Simulation summary

Task: estimate the r²SCAN result for La2ReO5 (space group P4/m) (no spin).
Answer: density 7.50 g/cm3, cohesive energy Ec 6.70 eV/atom and DOS at EF 0.341 per eV per atom

Q: What does r²SCAN give for the (101) facet of MnRhSi (manganese rhodium silicide) (space group Pnma, no. 62)?
A: The electron work function is 4.3 eV.

Task: estimate the r²SCAN result for Y2Ti3B2 (yttrium titanium boride) (space group Cm, no. 8).
Answer: V/N 18 Å^3/atom

Q: What does r²SCAN give for Sr2Ta4H13 (strontium tantalum hydride) (space group F-43m, no. 216)?
A: The shear modulus is 66 GPa and the Young's modulus is 165 GPa.

Q: What does r2SCAN+U give for FrFe2Cl7 (francium iron chloride) (space group P2/c, no. 13)?
A: The largest site-resolved magnetic moment is 3.98 μB, the magnetisation μ0M is 0.00 T and the E(lowest non-FM order) − E(FM) is -2 meV per magnetic atom.

Task: estimate the r²SCAN result for antiperovskite BiSr3N.
Answer: formation energy from the elements -1.1 eV/atom

Task: estimate the r2SCAN+rVV10 result for FeP3N6 (space group Ibam, no. 72).
Answer: magnetic moment 0.0 μB/atom

Task: estimate the HSE result for LuBiMn2Si2O10 (space group C2).
Answer: computed Eg 3.8 eV